First-principles data

PET-OMat-S+D3(BJ) (machine-learned potential) run on triclinic AlIn3Se4 [P1] finished: highest Γ-point phonon frequency of the simulation cell = 318.6 cm-1
MACE-MPA-0 (machine-learned potential) run on orthorhombic Si6Ti2W [C222], neutral Ti-on-W antisite defect (Ti_W), 36-site supercell, all Δμ = 0 relative to the elemental phases finished: formation energy E_f = -0.5 eV
LAK run on tetragonal HfO4Sn(110) surface [I41md], slab thickness = 4.8 Å (remark: doubtful: it includes the strain energy of another functional's geometry) finished: surface formation energy = 1.5 J m⁻²
DFT-PBE run on monoclinic Ge4Si3 [Cm], Sn substituting for Ge (Sn_Ge) (site 4 of 8), substitution level 1/24 finished: energy of substitution = 0.3 eV
MACE-MPA-0 (machine-learned potential) run on orthorhombic Co2NiRuSi8 [Pmm2] finished: K0 = 177 GPa
MACE-MPA-0 (machine-learned potential) run on Y2GeSiO7 [Cm], N substituting for O (site 1 of 5), 1 in 21 finished: energy of substitution = 4.8 eV
PBE+D3(BJ) run on trigonal MoS3SeV [P3m1], Sb substituting for Se (Sb_Se), substitution level 1/4 (remark: doubtful) finished: cell spin magnetic moment = 2.098 Bohr magnetons
DFT-PBE run on tetragonal Ni2Ta(001) surface [I4/mmm], slab thickness = 15.6 Å finished: work function φ = 5.0 eV
DFT-PBEsol run on Bi2P2S3 [C2/m] (remark: doubtful: the cells may differ in a second way, such as a distortion that only some of them made, so their differences needn't come from the stated change) finished: calculated density = 6.459 g/cc, mean nearest-neighbour (NN) spacing = 2.595 angstrom, average nearest-neighbor distance around S (CN = 3) = 2.418 angstrom
optB88-vdW run on monoclinic O3SnZn(001) surface [C2/m], slab thickness = 18.0 Å (remark: doubtful: it includes the strain energy of another functional's geometry) finished: surface formation energy = 0.9 J m⁻²
rigid-ion Morse (force field) run on CoNiTi2O6 [R3] (remark: not the ground state) finished: vt (polycrystal) = 3.978 km s⁻¹, Debye temperature ΘD from the average sound velocity = 604.0 K
DFT-PBEsol run on α-quartz GeO2(0001) surface, slab thickness = 15.2 Å finished: VBM depth below vacuum = 8.3 eV